r2SCAN+rVV10 run on non-crystalline SiZrOx (Si:Zr = 78:22) (remark: a learned potential made the glass) finished: density = 2.85 g/cm³
r2SCAN+rVV10 run on non-crystalline GeTiOx (Ge:Ti = 89:11) (remark: a learned potential made the glass) finished: mean Born charge (Ge) = 3.36 e, mean Born charge (O) = -1.71 e, mean Born charge (Ti) = 4.02 e
r2SCAN+rVV10 run on non-crystalline silicon boron lanthanum oxynitride (Si₀.₆₈B₀.₁₇La₀.₁₅O₀.₅₆₆N₀.₈₄₉) (remark: a learned potential made the glass) finished: mean Born charge (B) = 2.00 e, mean Born charge (La) = 4.02 e, mean Born charge (N) = -2.35 e, mean Born charge (O) = -2.01 e, mean Born charge (Si) = 3.24 e
r²SCAN run on non-crystalline In₀.₇₄Zn₀.₂W₀.₀₆O₁.₄₉ (remark: a learned potential made the glass) finished: static dielectric constant = 17.839
r2SCAN+rVV10 run on non-crystalline Ta₀.₅Ti₀.₃Nb₀.₂O₂.₃₅ (remark: a learned potential made the glass) finished: harmonic heat capacity (500 K) = 0.456 J/(g K), harmonic heat capacity (600 K) = 0.473 J/(g K)
HSE06 run on non-crystalline zirconium-aluminum-oxygen (18.2 at.% Zr, 18.2 at.% Al and 63.6 at.% O), Rh_Al (remark: this method failed its lab check; a learned potential made the glass) finished: standard deviation over sites of the transition level above valence band (+1/0) = 0.14 eV, standard deviation over sites of the transition level above valence band (0/-1) = 0.35 eV, standard deviation over sites of the transition level above valence band (-1/-2) = 0.36 eV
r2SCAN+rVV10 run on non-crystalline La₀.₃₄Al₀.₀₇Te₀.₅₉O₁.₇₉ (remark: a learned potential made the glass) finished: density = 5.494 g/cm³, Young's modulus = 46.738 GPa, mean coordination of the cations = 5.014, mean bond length = 2.223 Å, formation energy = -2.128 eV/atom
r²SCAN run on amorphous As46Si21Se33 (remark: a learned potential made the glass) finished: static dielectric constant = 9.058